Task: estimate the r2SCAN+SOC result for Rh$_{2}$Cu$_{3}$Pt$_{3}$ (C222).
Answer: formation energy per atom 0.0 eV per atom

Q: What does DFT-LDA give for NaZn$_{2}$AlSe$_{4}$ (Ama2) (remark: doubtful: it includes the strain energy of another functional's geometry)?
A: The energy difference ΔE with respect to the I$\bar{4}$2m ordered configuration is 55.06 meV per atom.

Q: What does r2SCAN-L give for FeNi$_{4}$Zn$_{3}$ (P4/mmm)?
A: The DOS within ~0.2 eV of E$_{F}$ is 0.540 states/eV per atom, the electron spin polarization in an energy window around E$_{F}$ is -38.53 % and the maximum atom-resolved spin moment is 2.837 μB.

Q: What does r2SCAN+rVV10 give for C$_{5}$RuSe$_{5}$ (C2/c)?
A: The calculated band-gap energy is 1.2 eV.

Q: What does PET-OMat-S (machine-learned potential) give for Rb$_{2}$PdS$_{2}$ (Cmc2$_{1}$)?
A: The lowest optical phonon frequency at Γ (imaginary shown as negative) is 16.12 cm⁻¹.

Q: What does DFT (r2SCAN) give for double perovskite Ba$_{2}$YSbO$_{6}$?
A: The conduction-band effective mass is 0.43 m_e.

Q: What does hybrid DFT (HSE06) give for Au2Ge (Fm-3m)?
A: The formation energy per atom is 0.1 eV per atom.

Q: What does MACE-MPA-0 (machine-learned potential) give for SrNi$_{3}$O$_{4}$ (Cmmm) (remark: without LO-TO splitting)?
A: The highest phonon wavenumber at q = 0 (without LO–TO splitting) is 371 cm⁻¹.

Task: estimate the DFT (PBEsol) result for Pt$_{2}$CoPdNi$_{4}$Si$_{4}$ (Amm2).
Answer: DOS within ~0.4 eV of E$_{F}$ 0.352 states/eV per atom and energy difference ΔE with respect to the I4mm ordered configuration -5.818 meV per atom

Q: What does DFT (PBEsol) give for PbCdSe$_{2}$ (P4/mmm)?
A: The DOS within ~0.2 eV of E$_{F}$ is 0.493 states/eV per atom.

Q: What does sX-LDA give for Sc$_{2}$InSe (P6$_{3}$/mmc)?
A: The DOS within ~0.2 eV of E$_{F}$ is 0.499 states/eV per atom.

Q: What does DFT (PBEsol) give for HfPdAuAl (F$\bar{4}$3m)?
A: The incompressibility is 166 GPa.

Task: estimate the MACE-MPA-0 (machine-learned potential) result for Ge2ZrTiO6 (Pm).
Answer: modulus of rigidity (Hill average) 32.73 GPa, Hill Young's modulus E$_{H}$ 87.58 GPa, Poisson's ratio ν$_{H}$ in the Hill approximation 0.338, aggregate compressional wave velocity V$_{P}$ 5.456 km/s, transverse acoustic velocity v$_{T}$ in polycrystalline form 2.701 km/s and Debye temperature derived from elastic moduli 373.8 K

Task: estimate the r2SCAN-L result for SrAg$_{2}$SeTe (P3m1) (+3% (10$\bar{1}$0) biaxial strain, out-of-plane dimension fixed).
Answer: calculated band-gap energy 0.6 eV

Q: What does DFT (PBEsol) give for B3 TiC?
A: The formation energy per atom is -0.1 eV per atom.
In the lab, TiC (Fm-3m) shows a formation enthalpy of -184.5 kJ/mol (298 K).

Q: What does MS2 give for ScNbO$_{4}$ (P$\bar{4}$m2) (remark: doubtful: it includes the strain energy of another functional's geometry)?
A: The formation energy per atom is -3.1 eV per atom.

Task: estimate the PET-MAD-S 1.6+D3(BJ) (machine-learned potential) result for C$_{10}$H$_{18}$Br$_{2}$N$_{4}$S$_{2}$Sn (P$\bar{1}$) (+2.4% uniaxial deformation along [010], cell otherwise fixed).
Answer: longitudinal stress in uniaxial tension (+) or compression (−) 0.421 GPa

Q: What does rSCAN give for Pb3ZrTi2O9 (P4/mmm) (at 1.5 GPa)?
A: The reciprocal of the direction-averaged inverse hole effective mass is 0.460 m_e.

Q: What does DFT (PBEsol) give for CaAu$_{4}$Bi$_{2}$ (R$\bar{3}$m)?
A: The formation energy per atom is -0.2 eV per atom.

Task: estimate the hybrid DFT (HSE06) result for L12 PuPd3 (Pm-3m) (remark: not the ground state).
Answer: magnetic moment per atom 0.0 μB per atom

Task: estimate the PET-OMat-S (machine-learned potential) result for CdZn$_{5}$S$_{4}$Te$_{2}$ (R3).
Answer: modulus of rigidity (Hill average) 23.93 GPa, Hill Young's modulus E$_{H}$ 62.78 GPa, C$_{11}$ 91.04 GPa, C$_{12}$ 42.40 GPa, C$_{13}$ 32.15 GPa and C$_{33}$ 104.6 GPa

Task: estimate the DFT (r2SCAN) result for NiAgIn$_{2}$ (P2$_{1}$/m).
Answer: formation energy per atom 0.0 eV per atom

Task: estimate the DFT (PBEsol) result for BaMnWO6 (P312).
Answer: modulus of rigidity (Hill average) 40.76 GPa, Hill Young's modulus E$_{H}$ 108.0 GPa, C$_{11}$ 210.5 GPa, C$_{12}$ 101.2 GPa, C$_{13}$ 60.79 GPa and C$_{33}$ 115.7 GPa

Task: estimate the DFT (r2SCAN) result for YTi$_{2}$S$_{4}$I (P4/mmm) ((001) in-plane biaxial strain of -3%).
Answer: lattice constant a 4.550 angstrom, c-axis lattice parameter 9.755 angstrom, calculated density 3.616 g/cm^3, avg. NN distance r$_{NN}$ 2.437 angstrom, d$_{min}$(I–first shell) 2.738 angstrom and longest I–neighbour distance in the first coordination sphere 2.738 angstrom